First-principles data

## Ca2 F6 Ni1 (space group P-3, trigonal)
r2SCAN+U+rVV10 results
density ρ: 4.14 g/cm^3
energy relative to competing phases: 29 meV per atom